Simulation summary

AuCa$_{2}$C$_{2}$ (C2/m)
functional: DFT (PBE)
formation energy: -0.2 eV/atom

beryllium fluoride (I-43m)
functional: DFT (r2SCAN)
formation energy: -3.5 eV/atom
experiment: BeF2 (phase not stated): formation enthalpy -1027 kJ/mol, or -3.548 eV/atom (298 K)

Fe$_{2}$LiP$_{2}$ (I4/mmm)
functional: DFT (PBE)
formation energy: -0.6 eV/atom

V$_{2}$KF$_{7}$ (I4/mmm)
functional: r2SCAN+U
formation energy: -3.1 eV/atom

MoPoCl$_{2}$ (C2/m)
functional: r2SCAN+U+rVV10
formation energy: -0.8 eV/atom

BaSiH$_{2}$ (P2$_{1}$/m)
functional: hybrid DFT (HSE06)
formation energy: -0.4 eV/atom

U$_{2}$CaN$_{4}$ (R-3m)
functional: DFT (r2SCAN)
formation energy: -1.4 eV/atom

Ba$_{2}$H$_{3}$I (P-3m1)
functional: hybrid DFT (HSE06)
formation energy: -1.0 eV/atom

ordered Cs$_{0.5}$K$_{0.5}$PbF$_{3}$ (Fm-3m)
functional: DFT (PBE)
formation energy: -2.5 eV/atom

CdRhSm$_{2}$ (Fm-3m)
functional: DFT (PBE)
formation energy: -0.4 eV/atom

NiAg$_{3}$F$_{6}$ (P2$_{1}$/c)
functional: r2SCAN+U
formation energy: -1.6 eV/atom

gallium selenide (C2/m)
functional: HSE06+D3
formation energy: -0.6 eV/atom
experiment: GaSe (phase not stated): formation enthalpy -146.4 kJ/mol (298 K)

Co$_{2}$ThGe$_{2}$ (I4/mmm)
functional: DFT (PBE)
formation energy: -0.6 eV/atom

VCsTeO$_{6}$ (Imma)
functional: DFT (r2SCAN)
formation energy: -1.9 eV/atom

Ga$_{2}$Li$_{2}$Te$_{3}$ (C2/m)
functional: r2SCAN+D4
formation energy: -0.7 eV/atom

K$_{2}$Co$_{3}$V$_{2}$O$_{10}$H$_{2}$ (C2/m)
functional: r2SCAN+U
formation energy: -1.9 eV/atom